[HISS] Li6YLuP4 [C2/m]: V/N = 15.7 Å^3/atom